Simulation summary

[PBEsol] Zr2MnIr2RhAl2 (P-4m2, no. 115): density = 10.76 g/cm³, nearest-neighbor distance averaged over all atoms = 2.679 Å, cell length a = 4.381 Å, length of lattice vector c = 6.259 Å, ⟨dNN⟩ (Rh site, 8-fold coordination) = 2.718 Å
[rSCAN] CrB-type scandium monosilicide, biaxially strained by +3% in the (100) plane: calculated bandgap = 0.00 eV [observed: unstrained ScSi (Cmcm): band gap 0 eV (metallic, no gap)]
[HSE12s] KHfS2 (R-3m, no. 166): calculated bandgap = 0.00 eV
[HSE06] Ba2Lu2O5 (Ima2): calculated bandgap = 3.81 eV
[MACE-MPA-0+D3(BJ) (machine-learned potential)] sulphur (P3_221, no. 154), biaxially strained by +1.5% in the (11-20) plane: E_strain = 1.787 meV/atom, mean in-plane stress σ∥ (positive = tensile) = 0.731 GPa
[vdW-DF-C09] indium(III) antimonide (R-3m, no. 166): compression modulus = 56 GPa [observed: InSb (zincblende, F-43m): bulk modulus 47 GPa]
[PBEsol] TiSn3S8 (R-3m): reciprocal of the direction-averaged inverse hole effective mass = 0.797 mₑ
[PBEsol] Sc2IrCo (I4_1/amd, no. 141): magnetic moment per atom = 0.05 Bohr magnetons per atom